## Al₃Ir (space group P6₃/mmc, hexagonal), Al_Ir-V_Ir pair
PBEsol + transition-state theory with r2SCAN vibrations results
remark: the same calculation in r2SCAN missed its lab check on diffusion in compounds; its lowest form is Al vacancy plus 2 × Al on Ir's site; a lower path may exist; may depend on the cell's size; may not be converged with the cell's size; the crystal distorts easily, so it may depend on the cell; an unusually large prefactor, for which the harmonic approximation is untested
lg D of the defect itself, ⊥ c, 300 °C, D in cm² s⁻¹: -28.8

## molybdenum disilicide (space group I4/mmm, tetragonal), Si_Mo-V_Mo pair
r2SCAN + transition-state theory with r2SCAN vibrations results
remark: this method missed its lab check on diffusion in compounds; a lower path may exist
log₁₀ of the defect's own diffusivity parallel to c (cm²/s, not multiplied by defect concentration) at 300 °C: -56.5